{"formula": "CoMnF4", "sg": "P2/m", "xc": "r2SCAN+U", "largest atomic moment [μB]": 4.26, "magnetisation [T]": 0.31, "lead of parallel spins over the best other order [meV per magnetic atom]": -14.5}
{"formula": "KCuMn2O6", "sg": "Cmcm", "xc": "r2SCAN+U", "remark": "the magnetic order is undecided", "largest atomic moment [μB]": 2.68, "magnetisation [T]": 0.34, "lead of parallel spins over the best other order [meV per magnetic atom]": -73}
{"formula": "Mn2SnO6", "sg": "P42/mnm", "xc": "r2SCAN+rVV10", "largest atomic moment [μB]": 2.45, "magnetisation [T]": 0.00, "lead of parallel spins over the best other order [meV per magnetic atom]": -42.8}
{"formula": "TmMn6Sn6", "sg": "P6/mmm", "xc": "DFT (r2SCAN)", "remark": "4f moments left out", "largest atomic moment [μB]": 3.62, "magnetisation [T]": 0.00, "size of the spin polarisation at Fermi level [%]": 0.0, "lead of parallel spins over the best other order [meV per magnetic atom]": -6}
{"formula": "NaPdF6", "sg": "R-3", "xc": "r2SCAN+rVV10", "largest atomic moment [μB]": 0.36, "magnetisation [T]": 0.11, "size of the spin polarisation at Fermi level [%]": 100, "lead of parallel spins over the best other order [meV per magnetic atom]": 18}
{"formula": "NaCr2F6", "sg": "Cccm", "xc": "r2SCAN+U", "remark": "the magnetic order is undecided", "largest atomic moment [μB]": 2.94, "magnetisation [T]": 0.27, "lead of parallel spins over the best other order [meV per magnetic atom]": -50.2}
{"formula": "CeAuGa", "sg": "Imm2", "xc": "DFT (r2SCAN)", "largest atomic moment [μB]": 1.03, "magnetisation [T]": 0.19, "size of the spin polarisation at Fermi level [%]": 34, "lead of parallel spins over the best other order [meV per magnetic atom]": 1}
{"formula": "FeInO2(OH)2", "sg": "Cc", "xc": "DFT (r2SCAN)", "largest atomic moment [μB]": 3.82, "magnetisation [T]": 0.00, "lead of parallel spins over the best other order [meV per magnetic atom]": -126}